Q: What does r²SCAN+rVV10 give for In2Te2Se (Cc)?
A: The density is 5.52 g/cm³, the energy above competing phases is 11 meV/atom and the cohesive energy is 3.09 eV/atom.

Q: What does r2SCAN give for the (101) surface plane of GaLa5Sn2 (I4/mcm, #140) (remark: perhaps lowered by a distortion)?
A: The surface energy is 0.8 J/m2.

Q: What does r2SCAN give for a neutral O vacancy defect in silver orthosilicate (P42/n, #86)?
A: The change of the net moment by a vacancy is 0.00 μB.

Q: What does r2SCAN give for the (103) surface of LaIr5Si2 (Immm)?
A: The work function is 4.4 eV.

Task: estimate the r2SCAN result for PbSnTe2 (R-3m).
Answer: density 7.16 g/cm³, energy above competing phases 4 meV/atom and cohesive energy 3.02 eV/atom

Task: estimate the r²SCAN+rVV10 result for N at an interstitial site in Mg2Te3Zn (Cc, #9).
Answer: binding energy of one added N atom -2.69 eV, volume that one added N atom takes up 8.3 Å³ and change of the cell's net moment with one N atom added 1 μB

Q: What does r²SCAN+rVV10 give for BeCd4Te5 (I-4, #82)?
A: The volume is 32 Å³/atom.

Task: estimate the r²SCAN+rVV10 result for Cl4Rb2Te (I4/mmm, #139).
Answer: density 3.18 g/cm³, energy above competing phases 46 meV/atom and cohesive energy 2.93 eV/atom

Task: estimate the r2SCAN result for Ta4FeGa (P4/mcc).
Answer: shear modulus 117 GPa and Young's modulus 294 GPa

Task: estimate the r²SCAN+rVV10 result for BeP2 (C2/c).
Answer: elongation of the equilibrium shape 1.01, flatness of the equilibrium shape 1.13, share of the equilibrium shape on its main form of face 42 %, mean surface energy of the equilibrium shape 1.14 J/m², formation energy of a 5 nm particle -0.253 eV per atom and sphericity of the equilibrium shape 0.907

Task: estimate the r²SCAN+rVV10 result for AgTe2Y (P-421m, #113).
Answer: computed least direct gap 1.10 eV

Q: What does r2SCAN give for Co2Ga3Na (Cmcm, #63)?
A: The shear modulus is 38 GPa and the Young's modulus is 97 GPa.

Q: What does r2SCAN give for the (021) surface plane of BaCuZn2 (Cmcm, #63)?
A: The work function is 2.5 eV.

Task: estimate the r2SCAN result for O at an interstitial site in Al3C4Hf2 (P63/mmc, #194).
Answer: volume that one added O atom takes up 8.6 Å³ and change of the cell's net moment with one O atom added 0.00 μB

Task: estimate the r2SCAN result for the (130) surface plane of chrome carbide (Cmcm, #63).
Answer: surface energy 2.0 J/m2

Task: estimate the HSE06 result for Ag2CdSnTe4 (I-42m, #121).
Answer: computed band gap 0.6 eV

Task: estimate the r2SCAN result for GaNiSr2 (R3m, #160).
Answer: net moment 0.0 μB/atom

Task: estimate the r²SCAN+U result for ZnMnTeO6 (P-31c).
Answer: energy of formation -1.5 eV/atom

Task: estimate the r2SCAN result for tribarium tungstate (Fm-3m, #225).
Answer: volume 17 Å³/atom

Q: What does r2SCAN give for Ga4Gd (Imma, #74)?
A: The volume is 19 Å³/atom.

Task: estimate the r2SCAN result for Pt7Rh2 (P-31m, #162).
Answer: shear modulus 89 GPa and Young's modulus 239 GPa

Q: What does r2SCAN give for the (001) surface plane of Mn2Ni (I4/mmm, #139) (slab: large)?
A: The adsorption energy of F by r2SCAN is -1.505 eV.

Task: estimate the HSEsol result for TiSi2O6 (C2).
Answer: computed band gap 6.2 eV

Task: estimate the r2SCAN result for S at an interstitial site in N5O2Zr5 (C2/m, #12) (remark: with one N atom pushed out of its site).
Answer: volume that one added S atom takes up 15.9 Å³

Task: estimate the r2SCAN result for the (001) surface plane of GaGe3Ti2 (Amm2, #38).
Answer: surface energy 1.2 J/m2

Q: What does derived from HSE06, and from the study of doping limits (r²SCAN, against HSE06's band edges) give for GaO3Sc (P63cm, #185)?
A: The span between the two doping limits is 3.47 eV.

Task: estimate the r2SCAN result for the (010) surface plane of In2NbTi3 (Cmmm, #65) (remark: on the Ti2NbIn side of (010), with the saddle 0.60 eV below the gas).
Answer: barrier to splitting gaseous NH3 in r2SCAN 0.00 eV

Q: What does r2SCAN give for B2In3Rh6Sn2 (P-62m, #189)?
A: The density is 9.66 g/cm³, the energy above competing phases is 11 meV/atom, the cohesive energy is 4.99 eV/atom and the states at Fermi level is 0.28 per eV per atom.

Q: What does r2SCAN give for AgZnAl2 (R3m)?
A: The energy of formation is 0.0 eV/atom.

Q: What does PBEsol's bands and phonons, by Fröhlich's formula give for wolframite InTaO4 (P2/c)?
A: The Fröhlich coupling α of the more strongly coupled carrier is 3.1.

Q: What does r2SCAN give for the (10-10) surface of Ti2NiAl3 (P63/mmc)?
A: The work function is 4.0 eV.

Task: estimate the rev-vdW-DF2 result for As2GeSe4 (Cm, #8).
Answer: net moment 0.0 μB/atom